First-principles data

triclinic ordered Mg0.2Cd0.4Hg0.4O (P1) | MACE-MPA-0 (machine-learned potential) | energy of formation -1.1 eV/atom